Computed values

- bare wurtzite ZnO(10-10), surface Zn atom (bonded to 3 O, and to Si of the adsorbate; 0.3 Å above the adsorbate-free surface's top heavy atom) beside the adsorbed product of the step SiCl3* → SiCl2* + Cl* (earlier: Si2Cl6 dissociates at its bond to SiCl3; SiCl3 = trichlorosilyl), coverage 0.75 per nm²: HSE06 ΔSCF on r2SCAN+rVV10 geometries (remark: its lab check passed, but had no case like this; its calibration, in a metal, may not carry over; the product may have lower forms) Zn 2p3/2 core-level binding energy (CLBE, from the surface's pre-adsorption vacuum level, aligned to one measured peak) 1026.62 eV